Computed values

an O vacancy near the interface of amorphous HfO2 on amorphous InGa3Zn2O8 (2.6 Å into the amorphous InGa3Zn2O8 from interface 2, at a site bonded to 1 Ga + 1 In + 1 Zn) was studied in HISS (remark: one site in one model; shallow levels aren't counted; a lower structure may be missing), where its stable charge state at the VBM of amorphous InGa$_3$Zn$_2$O$_8$ equals 2 e and its q at E$_F$ = E$_{CBM}$ of amorphous InGa$_3$Zn$_2$O$_8$ equals 0.00 e.

V_O near the a-Al$_2$O$_3$/a-InGa$_3$Zn$_2$O$_8$ interface (distance to interface 2 = 3.9 Å, in a-InGa$_3$Zn$_2$O$_8$, nearest neighbors 2 × Ga, 1 × Zn) was studied in HISS (remark: one site in one model; shallow levels aren't counted; a lower structure may be missing), where its stable charge state at the VBM of amorphous InGa$_3$Zn$_2$O$_8$ equals 2 e and its q at E$_F$ = E$_{CBM}$ of amorphous InGa$_3$Zn$_2$O$_8$ equals 0.00 e.